Calculated properties

r2SCAN+rVV10 predicts that a (0001)-oriented surface of Ge2Se3 (P-31m) has an E_vac − E_VBM of 6.23 eV.
r2SCAN predicts that Fe8Al3 (C2/m) has a net spin moment of 1.80 μ_B/atom.
r2SCAN+rVV10 gives a (02-21)-oriented surface of K2Ca2(CO3)3 (R3) (remark: perhaps lowered by a distortion) an E_surf of 0.69 J/m².
HSE06 predicts that SrAuO2 (strontium gold oxide) (C2/m) has an n-type Fermi surface complexity factor N_v*K* from HSE06 of 2.8, a HSE06 electron effective mass along the lightest direction of 0.31 m0, a HSE06 electron effective mass along the heaviest direction of 1.72 m0, a HSE06 minimum direct CB1–CB2 splitting near the CBM of 1.6 eV, an assured N_v*K* for electrons (HSE06) of 2.7 and an assured DOS mass m_d* for electrons from HSE06 of 1.13 m0.
r2SCAN gives CrPt11Ge24 (P2/m) an elastic shear modulus of 60 GPa and a modulus of elasticity of 156 GPa.
r2SCAN predicts that Th2Fe2Ge2N (C2/m) has a net spin moment of 0.75 μ_B/atom.
r2SCAN+U predicts that Ba8LuCr7F40 (barium lutetium chromium fluoride) (P1) (remark: the magnetic order is undecided) has a largest local moment of 2.39 μB, a saturation magnetisation μ_0M_s of 0.13 T and an energetic preference for ferromagnetism over the lowest-lying alternative ordering of -1 meV per magnetic atom.
r2SCAN gives CaMoO4 (I41/amd) a net spin moment of 0.00 μ_B/atom.
r2SCAN gives SrCeCu2Ge2 (strontium cerium copper germanide) (P-3m1) a formation energy of -0.61 eV/atom.
r2SCAN+rVV10 predicts that Ag2CdSnTe2Se2 (C2) has a D_calc of 5.88 g/cm3, an E_compound − E_competing phases of 42 meV/atom and a cohesive energy E_c of 2.99 eV/atom.
r2SCAN+U predicts that Li7Ni5V6O24 (lithium nickel vanadium oxide) (P-1) has a formation energy of -2.14 eV/atom.
HSE06 predicts that La2HfO5 (lanthanum hafnium oxide) (Pnma) has a calculated min. direct gap of 5.62 eV.
r2SCAN gives MgGa2SnN4 (magnesium gallium tin nitride) (Pmn21) an elastic shear modulus of 85 GPa and a modulus of elasticity of 217 GPa.
r2SCAN predicts that the H interstitial in Ta-Ru compound TaRu3 (P-6m2) has an E_b of one added H atom of 0.07 eV, an effective volume of one added hydrogen atom of 1.9 Å3 and a net cell magnetic moment change ΔM for one added H atom of 0.00 μB.
r2SCAN gives LiCu2Ge (lithium copper germanide) (Fm-3m) a D_calc of 6.91 g/cm3, an E_compound − E_competing phases of 16 meV/atom, a cohesive energy E_c of 3.48 eV/atom and a DOS(E_F) of 0.23 per eV per atom.
r2SCAN gives a (100)-oriented surface of La-Al compound La3Al (Pm-3m) an E_surf of 0.83 J/m².